CCSD(T)//PBE0-D3(BJ) run on gas-phase reaction cyclo[C(CH2CH3)(SiCl3)CHCHCHCH] → EtCp + SiCl3 (remark: not checked against measurements) finished: reaction enthalpy at 298 K = 307.9 kJ mol⁻¹
r2SCAN-D4//PBE0-D3(BJ) run on gas-phase reaction Al(CH3CH(CH3)O)I2 → Al(CH3)I2 + CH3CHO (remark: not checked against measurements) finished: reaction enthalpy at 298 K = 161.5 kJ mol⁻¹
r2SCAN-D4//PBE0-D3(BJ) run on gas-phase reaction SiI3N(C(CH3)(NCH3))(CH3) → SiI2N(C(CH3)(NCH3))(CH3) + I finished: reaction enthalpy at 298 K = 253.1 kJ mol⁻¹
r2SCAN-D4//PBE0-D3(BJ) run on gas-phase reaction BiH2(NiPr2) → BiH + HNiPr2 (remark: not checked against measurements; spin-orbit coupling is treated only roughly) finished: reaction enthalpy at 298 K = -34.9 kJ mol⁻¹
optB88-vdW//PBE0-D3(BJ) run on gas-phase reaction SiCl3N(CH3)2 → CH3NCH2 + SiHCl3 (remark: not checked against measurements) finished: reaction enthalpy at 298 K = 153.6 kJ mol⁻¹
ωB97M-V//ωB97X-D3(BJ) run on vapor-phase conversion of RhH(CO)₃ into RhH₂(SiHCl₂)(CO)₃ via SiH₂Cl₂ oxidative addition (remark: this method missed its lab check on transition metals' reaction enthalpies) finished: enthalpy of reaction at 298 K = -79.9 kJ mol⁻¹, ΔG_rxn (100 °C, 1 bar) = -13.6 kJ mol⁻¹, ΔG_rxn (200 °C, 1 bar) = 4.8 kJ mol⁻¹, ΔG_rxn (300 °C, 1 bar) = 23.2 kJ mol⁻¹, ΔG_rxn (400 °C, 1 bar) = 41.4 kJ mol⁻¹
CCSD(T)//PBE0-D3(BJ) run on gas-phase reaction IrCl3 + SiH4 → IrHCl2 + SiH3Cl (remark: not checked against measurements; the program warned about an electronic state) finished: reaction enthalpy at 298 K = -99.6 kJ mol⁻¹
ωB97M(2)//PBE0-D3(BJ) run on gas-phase reaction AlH(CH3)2 → AlH(CH3) + CH3 (remark: not checked against measurements) finished: reaction enthalpy at 298 K = 351.4 kJ mol⁻¹
PW6B95-D3(BJ)//ωB97X-D3(BJ) run on ligand-exchange pathway from MoCl₄ + AlH₃ to MoHCl₃ + AlH₂Cl in the gas phase (remark: not checked against measurements) finished: enthalpy of reaction at 298 K = -53.6 kJ mol⁻¹
PBE0-D3(BJ)//ωB97X-D3(BJ) run on gas-phase abstraction from Ta(CH₃)₃Cl₂ by SiH₃ to form Ta(CH₃)₃Cl and SiH₃Cl (remark: the same calculation in ωB97M-V missed its lab check on transition metals' reaction enthalpies; strong spin-orbit coupling is left out) finished: enthalpy of reaction at 298 K = -26.9 kJ mol⁻¹
CCSD(T)//PBE0-D3(BJ) run on gas-phase reaction Cu(NEt2) → CuH + EtN=CHMe (remark: not checked against measurements) finished: reaction enthalpy at 298 K = 67.0 kJ mol⁻¹
CCSD(T)//PBE0-D3(BJ) run on the gas-phase reaction AsH2(tBu) + H2O → AsH2(OH) + isobutane (remark: not checked against measurements) finished: reaction enthalpy at 298 K = 15.4 kJ mol⁻¹
ωB97M(2)//PBE0-D3(BJ) run on gas-phase reaction AlH2(NiPr2) → AlH2(NHiPr) + propene (remark: not checked against measurements) finished: reaction enthalpy at 298 K = 61.7 kJ mol⁻¹
RPBE//PBE0-D3(BJ) run on gas-phase reaction CHF3 → CF2 + HF (remark: not checked against measurements) finished: reaction enthalpy at 298 K = 209.7 kJ mol⁻¹
CCSD(T)//PBE0-D3(BJ) run on gas-phase reaction Ti(nPr)(OMe)3 → TiH(OMe)3 + propene (remark: not checked against measurements) finished: reaction enthalpy at 298 K = 114.6 kJ mol⁻¹
RPBE//PBE0-D3(BJ) run on gas-phase reaction AlH2Cl → AlH2 + Cl (remark: not checked against measurements) finished: reaction enthalpy at 298 K = 466.3 kJ mol⁻¹
PW6B95-D3(BJ)//ωB97X-D3(BJ) run on ligand-exchange pathway from Si(CH₃)₄ + SiH₂Cl₂ to SiCl(CH₃)₃ + SiH₂ClCH₃ in the gas phase (remark: not checked against measurements) finished: enthalpy of reaction at 298 K = -26.8 kJ mol⁻¹
CCSD(T)//PBE0-D3(BJ) run on the gas-phase reaction SiI3OCH(CH2N(CH3)2)(CH3) → SiIOCH(CH2N(CH3)2)(CH3) + I2 (remark: not checked against measurements) finished: reaction enthalpy at 298 K = 216.3 kJ mol⁻¹
PBE0-D3(BJ)//ωB97X-D3(BJ) run on the gas-phase abstraction Ru(chd)(CO)3 + Cl → Ru(cyclo[CH2CHCHCHCHCH])(CO)3 + HCl, chd: 1,3-cyclohexadiene (remark: the same calculation in ωB97M-V missed its lab check on transition metals' reaction enthalpies) finished: enthalpy of reaction at 298 K = -70.1 kJ mol⁻¹
RPBE//PBE0-D3(BJ) run on gas-phase reaction cyclo[C(CH3)CH2CH2CH2CH] → cyclo[C(CH3)CH2CH2CHCH] + H (remark: not checked against measurements) finished: reaction enthalpy at 298 K = 316.5 kJ mol⁻¹
CCSD(T)//ωB97X-D3(BJ) run on gas-phase reaction Si(CH3)3(OCH3) + Si(NH2)4 → Si(CH3)3(NH2) + Si(NH2)3(OCH3), second reactant: a molecular model of an amino group; surface modeled: silicon nitride (remark: not checked against measurements) finished: enthalpy of reaction at 298 K = 3.4 kJ mol⁻¹
PBE0-D3(BJ)//ωB97X-D3(BJ) run on ligand-exchange pathway from NbCl₅ + SiH₂Cl₂ to NbHCl₄ + SiHCl₃ in the gas phase (remark: not checked against measurements) finished: enthalpy of reaction at 298 K = 8.7 kJ mol⁻¹
r2SCAN-D4//ωB97X-D3(BJ) run on ligand-exchange pathway from MoCl₅ + SiH₂I₂ to MoCl₄I + SiH₂ClI in the gas phase (remark: not checked against measurements) finished: enthalpy of reaction at 298 K = -23.0 kJ mol⁻¹
PBE0-D3(BJ) run on gas-phase reaction SiBr(CH3)3 → Si(CH3)3 + Br (remark: not checked against measurements) finished: reaction enthalpy at 298 K = 411.5 kJ mol⁻¹, ΔS_rxn (298 K, 1 bar) = 138 J/(mol K)
ωB97M(2)//PBE0-D3(BJ) run on gas-phase reaction GeMe3(vinyl) → GeHMe3 + C2H2 (remark: not checked against measurements) finished: reaction enthalpy at 298 K = 163.7 kJ mol⁻¹
r2SCAN-D4//PBE0-D3(BJ) run on gas-phase reaction Hf(CH3O)(MeCp)2(CH3) → Hf(CH3O)(MeCp)2 + CH3 (remark: not checked against measurements) finished: reaction enthalpy at 298 K = 252.0 kJ mol⁻¹
RPBE//PBE0-D3(BJ) run on gas-phase reaction Co(iPr-amd)2 → Co(CH3CH(CH3)NC(CH3)NCHCH3)(iPr-amd) + CH3, iPr-amd: N,N'-diisopropylacetamidinate (remark: not checked against measurements; a ground state's spin is unsure) finished: reaction enthalpy at 298 K = 216.1 kJ mol⁻¹
ωB97M-V//ωB97X-D3(BJ) run on the gas-phase reaction HfCpCl3 + Si(O)(OSiH3)2 → Hf(OSiCl(OSiH3)2)CpCl2, second reactant: a molecular model of a silanone, which is an Si=O; surface modeled: silica (remark: not checked against measurements) finished: enthalpy of reaction at 298 K = -295.5 kJ mol⁻¹, ΔG_rxn (100 °C, 1 bar) = -221.0 kJ mol⁻¹, ΔG_rxn (200 °C, 1 bar) = -200.1 kJ mol⁻¹, ΔG_rxn (300 °C, 1 bar) = -179.3 kJ mol⁻¹, ΔG_rxn (400 °C, 1 bar) = -158.4 kJ mol⁻¹
ωB97M-V//PBE0-D3(BJ) run on gas-phase reaction Al(N(CH3)2)2F → Al(N(CH3)2)2 + F (remark: not checked against measurements) finished: reaction enthalpy at 298 K = 672.2 kJ mol⁻¹
CCSD(T)//ωB97X-D3(BJ) run on homogeneous gas-phase protolytic reaction between Ga(CH₃)₃ and H₂O₂ producing Ga(CH₃)₂(OOH) and CH₄ finished: enthalpy of reaction at 298 K = -94.5 kJ mol⁻¹
r2SCAN-D4//ωB97X-D3(BJ) run on gas-phase ligand exchange Pt(CH3)2(cod) + BH3 → PtH(CH3)(cod) + BH2CH3, cod: 1,5-cyclooctadiene (remark: not checked against measurements) finished: enthalpy of reaction at 298 K = -53.7 kJ mol⁻¹
ωB97M-V//PBE0-D3(BJ) run on the gas-phase reaction Si(OEt)4 → SiH(OEt)3 + MeCHO (remark: not checked against measurements) finished: reaction enthalpy at 298 K = 185.9 kJ mol⁻¹, ΔGr at 298 K and 1 bar = 126 kJ mol⁻¹, ΔGr at 500 K and 1 bar = 83 kJ mol⁻¹, ΔGr at 700 K and 1 bar = 41 kJ mol⁻¹